DFT results

reaction Mo(PhEt)2* + O* → Mo(cyclo[C(CHCH3)CHCHCHCHCH])(PhEt)* + OH* on Mo(110) precovered with 9.1 O per nm², 1.75 nm² cell, PhEt: ethylbenzene
functional: harmonic transition-state theory on rev-vdW-DF2
remark: this method missed its lab check on clean surfaces' barriers; includes a transfer of charge that depends on the cell, and is probably overstated; may be too fast, as any rise to the separated fragments isn't counted
log10(kf/s⁻¹) at 200 °C, per site at unit coverages: -7.2
log10(kf/s⁻¹) at 300 °C, per site at unit coverages: -3.8
log10(kf/s⁻¹) at 400 °C, per site at unit coverages: -1.4

clean a-InGaZnO4 slab, C atom (bonded to 3 H and C) of intact adsorbed acetic acid, surface coverage 0.86 nm⁻²
functional: PBEsol ΔSCF on r2SCAN+rVV10 geometries
remark: its lab check passed, but had no case like this; one small patch, and a learned potential made the glass; at best metastable, as a reacted form is lower
C 1s binding energy (referenced to the vacuum level of the adsorbate-free surface, calibrated to one measured line): 290.99 eV

O vacancy in an W(110)/amorphous Al2O3/W(110) stack with 6.2 more O per nm², mixed Al/W site (1 Al, 3 W), 1.3 Å from the electrode's outermost plane at interface 1, 8.8×10¹³ cm⁻²
functional: HSE
remark: one site in one model; includes a wider rearrangement of the stack; not checked against measurements
defect formation energy for electrons exchanged with the electrode Fermi level, with respect to O2 molecules: 3.94 eV
scavenging energy for moving this site's O to an interstitial site inside the electrode (negative = favourable): 4.70 eV
interface segregation energy of O from this site, nearer interface (negative if favourable): -0.24 eV

clean (111) facet of Cu, reaction [C5H3N]H* + RuO4 → [C5H3N]ORuO2(OH)* at a full inhibitor layer of pyridine (bound by pyridine → C5H4N* + ½ H2; 4.7 per nm²), in-plane cell area 1.48 nm²
functional: r2SCAN+rVV10
interatomic distance between the reacting hydrogen and oxygen atoms at the transition state: 2.04 Å
interatomic distance between the reacting carbon and oxygen atoms at the transition state: 1.70 Å
interatomic distance between the reacting carbon and hydrogen atoms at the transition state: 1.09 Å

Ru [P6_3/mmc, #194], Cr solute atom at an Ru lattice site near the I1 SF on (0001)
functional: r²SCAN
magnetic moment of the chromium atom on the lattice site closest to the fault: 2.23 Bohr magnetons
local magnetic moment on Cr in the bulk-like region away from the fault: 1.84 Bohr magnetons

a-InGaZnO (In:Ga:Zn = 2:1:1), 18 Ga atoms, defect-free quenched configuration #3
functional: r²SCAN
remark: not checked against measurements; a learned potential made the glass
initial-state Ga 1s core-electron binding energy (CEBE) relative to the mean of all Ga atoms, averaged across the 12 with bonds to 4 O: 0.05 eV
initial-state Ga 1s core-electron binding energy (CEBE) relative to the mean of all Ga atoms, averaged across the 5 with bonds to 5 O: -0.11 eV

2H-MoS2, chlorine–hydrogen complex (Cl(S)–H(i)), 2H structure with measured lattice constants, Cs-symmetric defect in charge state 0
functional: RPBE
H–Mo bond length at the defect: 1.630 Å

4H-SiC [P6_3mc, #186], interstitial cobalt atom (Co(i)), minimum-energy configuration at every charge state
functional: HSE
remark: not checked against measurements
relaxation volume ΔV_rel of the -1 charge state, Fermi energy at the valence band edge: 7.7 Å3
relaxation volume (charge state -1, electron reservoir at the CBM): 7.3 Å3
∂E^f/∂ε_biax, (001) plane, tensile ε > 0, q = -1, EF = VBM: -163 meV/%
dE_f/dε (uniaxial stress ∥ [100], tensile ε > 0, q = -1, EF = E_VBM): -65 meV/%

surface reaction AlH3I* → AlH3* + I* on the Al-terminated γ-TiAl(110) surface
functional: harmonic transition-state theory on r2SCAN+rVV10//rev-vdW-DF2
remark: the same calculation in rev-vdW-DF2 missed its lab check on barriers; the slab's lower magnetic state isn't used
log10 kb (s⁻¹ per site, unit coverages) at 300 °C: 11.5

unsupported 4-cation-layer ZrO2 (110) slab cleaved from the monoclinic P21/c phase, without adsorbed species
functional: r2SCAN+rVV10
remark: not checked against measurements
mean cation–O bond length for 2-coordinate O at the surface: 1.99 Å
mean QTAIM charge of surface O with 2 nearest-neighbour cations: -1.25 e
mean cation–O bond length for 3-coordinate O at the surface: 2.11 Å
mean QTAIM charge of surface O with 3 nearest-neighbour cations: -1.31 e

MoSi2 [I4/mmm, #139], substitutional W on the Mo site at a stacking fault on the (110) plane, 1/4[1-11] translation across the fault plane
functional: r²SCAN
remark: not checked against measurements
E_seg at the site nearest the fault plane, negative for binding: 0.065 eV
minimum segregation energy among sites near the fault, negative if attractive: 0.001 eV

Si(111) with every top Si atom bearing a single H, etch step (*Si)SiHF2 → *SiF + SiHF(g) (SiHF leaving), 1.15 nm² slab cell
functional: rev-vdW-DF2//r2SCAN+rVV10
remark: r2SCAN+rVV10 missed its lab check on barriers; the products lie above the transition state; the saddle covers only part of the step; the saddle may be that of another motion
barrier height: 2.25 eV
effective activation energy Ea,eff (largest uphill climb from any state to a later one, desorption included): 2.60 eV

cubic AlP, interstitial nitrogen atom (N(i))
functional: HSE
remark: a lower state may be missing; a charge may not be stable; this method missed its lab check
max. stable charge state q: 2 e

solution equilibrium [MoO4]^2- + C6H6O <=> [MoO3(C6H5O)(OH)]^2- with water as the solvent, ligand, in any protonation state: phenolate
functional: PBE0-D3(BJ)/SMD//B3LYP-D4 with no outer waters
remark: not checked against measurements, and ωB97M-V/SMD's mean absolute error on binding constants is 8.1 log units
log_10 K (25 °C): -11.0

cleavage of the P(NH2)2–NH2 bond in gas-phase P(NH2)3
functional: ωB97M-V//ωB97X-D3(BJ)
remark: not checked against measurements
bond dissociation energy D_0: 3.54 eV

wurtzite AlN with La on 8.33% of the cation sites, with the dopants filling whole columns along c, stress-free, Al44La4N48 cell, lowest unconstrained path found for polarization reversal in 48 formula units
functional: DFT-LDA
remark: not checked against measurements
ferroelectric switching barrier: 78.5 meV per formula unit

dissociation of adsorbed CHCHCHCHCHO into adsorbed CHCHCHCHCO and H on Rh(111)
functional: harmonic transition-state theory on optB88-vdW//rev-vdW-DF2
remark: the same calculation in rev-vdW-DF2 missed its lab check on barriers
log10 of the forward rate constant in s⁻¹ at 200 °C: 9.8
log10 of the forward rate constant in s⁻¹ at 300 °C: 10.4
log10 of the forward rate constant in s⁻¹ at 400 °C: 10.8
log10 kb (s⁻¹ per site, unit coverages) at 300 °C: 6.2

Si DB (back bonds: 2 Ge, 1 Si) near the HfO2/SiO2/Si0.75Ge0.25(001) interface (Si0.75Ge0.25 pseudomorphic to Si), 0.6 Å inside Si0.75Ge0.25 from its lower (001) interface with SiO2 (interface 4)
functional: HISS
remark: one site in one model; the same calculation in HSE06 failed its lab check on Si and SiC
effective correlation energy U_eff at charge state 0: 1.05 eV

B2 adsorbate on Al3Ti(110), Al-terminated
functional: rev-vdW-DF2
minimum adsorbate–surface B–Al distance: 2.10 Å
minimum adsorbate–surface B–Ti distance: 2.32 Å
d(B–B) in the adsorbate: 1.65 Å

lone Mo atom on a substrate-free h-BN monolayer with a four-atom hole left by taking out one B and its three nearest neighbours
functional: HSE06+rVV10 on r2SCAN+rVV10 geometries
remark: the same calculation in r2SCAN+rVV10 missed its lab check
Eb at the lowest-energy site, relative to the free atom (positive = bound): 2.70 eV
most favorable site energy, adatom on the perfect sheet as reference: -2.47 eV

gas-phase reaction GeMe4 + HF → GeMe3F + CH4
functional: ωB97M-V//PBE0-D3(BJ)
remark: not checked against measurements; the barrier from the reactants' complex may be much higher
one-step barrier height in enthalpy at 298 K with respect to the free reactants: 140.8 kJ/mol
activation Gibbs energy ΔG‡ at 298 K and 1 bar for a single step, with separated reactants as the zero of energy: 180 kJ/mol
activation Gibbs energy ΔG‡ at 500 K and 1 bar for a single step, with separated reactants as the zero of energy: 207 kJ/mol
activation Gibbs energy ΔG‡ at 700 K and 1 bar for a single step, with separated reactants as the zero of energy: 234 kJ/mol

gaseous RhCp⁻, quartet, anion of: (cyclopentadienyl)rhodium
functional: ωB97X-D3(BJ)
centre-to-ligand Rh–C distance: 2.313 Å

P2 adsorbed on Ir(211)
functional: rev-vdW-DF2
remark: a pose with a barely broken bond is lower; some starts fell apart, so it may be short-lived
minimum adsorbate–surface P–Ir distance: 2.29 Å
d(P–P) in the adsorbate: 2.44 Å

methylated silica glass (SiCOH) with three Si atoms for every two methyl groups (simulation cell Si27C18O45H54), one NH3 molecule, lowest-energy site in one cell, centered 1.19 Å from the nearest atom of the pristine glass, shortest H–H contact 2.44 Å
functional: r2SCAN+rVV10
remark: not checked against measurements; the glass is a bond-switching model
solution energy (relative to the free gas, negative if bound): -0.41 eV
zero-point energy correction to the solution energy: 0.05 eV